First-principles data

NbTiZr (space group P3m1, trigonal); r2SCAN; formation energy: 0.1 eV/atom
HfN4W2 (110) surface (space group Pnnm, orthorhombic); r2SCAN; electron work function: 4.5 eV
AlC4N8NaSr2 (space group Pban, orthorhombic); HSEsol; mean atomic volume: 13 Å3/atom
Be2PdSSe2 (201) surface (space group P-4m2, tetragonal); r2SCAN (remark: may be polar); surface formation energy: 0.7 J/m²
Cu3Mn (114) surface (space group I4/mmm, tetragonal); r2SCAN; surface formation energy: 1.5 J/m²
Cu3Ga3Hg4Mg4Te14 (space group C222, orthorhombic); r2SCAN; net magnetization: 0.0 μB/atom
Nb2SbTe6Zr (space group I4/mmm, tetragonal); r2SCAN+rVV10; mean atomic volume: 25 Å3/atom
Bi4S3Te3 (space group R3m, rhombohedral); r2SCAN with the gap of HSE06, with independent particles; film k at 193 nm: 1.54; 193 nm refractive index (RI) of the film: 0.82
CuMgPt2O6 (space group Cmmm); r2SCAN+U; calculated electronic band gap: 1.1 eV
AgCuP2S2 (20-21) surface (space group P31, trigonal); r2SCAN (remark: perhaps lowered by a distortion); surface formation energy: 0.5 J/m²
Bi3Li5MgSr (space group R3m, rhombohedral), temperature: 300; r2SCAN+rVV10; c-axis lattice thermal conductivity at 300 K from the Boltzmann transport equation with r2SCAN: 1.25 W/m-K
CaDy2N6Ta2W (space group C2221, orthorhombic); r2SCAN; ρ_calc: 11.70 g/cc
TiNbN4 (space group Cmcm); r2SCAN; formation energy: -1.0 eV/atom
AlRu2Sc4Zn (space group P4/mmm, tetragonal); r2SCAN; modulus of rigidity: 45 GPa; Young modulus: 119 GPa
Al2GaP3 (space group Cc, monoclinic); HSE06; calculated electronic band gap: 2.3 eV
ITe4 (11-20) surface (space group R-3m, rhombohedral); r2SCAN+rVV10; electron work function: 5.0 eV
IrPt2Te4 (space group R-3m, rhombohedral); r2SCAN+rVV10; B0: 68 GPa
O3W (space group P6, hexagonal), temperature: 300; HSE06; component of the lattice thermal conductivity tensor along c at 300 K (DFT-HSE06, BTE): 10.27 W/m-K
Se2Sn (space group R-3m, rhombohedral), carriers: electrons; full matrix elements in PBEsol, on HSE06's bands; full-matrix-element electron mobility: 140 cm² V⁻¹ s⁻¹
B2O7Si2 (space group P321, trigonal); r2SCAN; net magnetization: 0.0 μB/atom
MgNb2O12Ti2Zn2 (space group R-3, rhombohedral); HSE06; electronic part of the relative permittivity (εel): 4.56; lowest optical phonon frequency ω_opt(Γ): 81 cm^-1; top of the phonon spectrum at Γ with the LO–TO correction applied: 795 cm^-1
Ga2GeN4Zn (space group Pmn21, orthorhombic); r2SCAN; ε∞ (r2SCAN): 5.46
BBe2Cu5S10Si2 (space group I-4, tetragonal); r2SCAN; ρ_calc: 3.74 g/cc; energy above the convex hull of competing phases: 18 meV atom⁻¹; energy of cohesion: 4.27 eV/atom
Hf2O9Ta2 (space group P2/m, monoclinic), temperature: 300, grain: 20, mass of: Hf, mass: 118.7; Boltzmann equation in the hybrid HSE06, with Hf's mass set to 118.7; relative coherence contribution to the lattice thermal conductivity at 300 K (BTE, HSE06, mass of one element modified): 4.00 %; proportion of heat-carrying phonon scattering due to 4-phonon interactions at 300 K (Peierls-Boltzmann equation, HSE06 hybrid functional, one element assigned a different mass): 8.0 %; κL-weighted median phonon MFP at 300 K (HSE06 BTE, one element's atomic mass modified): 23.1 nm; κ_lat(300 K) along the a axis from the BTE with HSE06 force constants and mass substitution on one element: 15.08 W/m-K; lattice thermal conductivity along the b axis at 300 K from the Boltzmann transport equation in HSE06 with the atomic mass of one element changed: 13.05 W/m-K; lattice thermal conductivity along the c axis at 300 K (BTE, HSE06) with the atomic mass of one element altered: 5.57 W/m-K